Compound  Space group  Method  Remark  Heat of formation [eV atom⁻¹]
BaZrNb₂O₈  P-3m1  SCAN  doubtful: it includes the strain energy of another functional's geometry  -3.24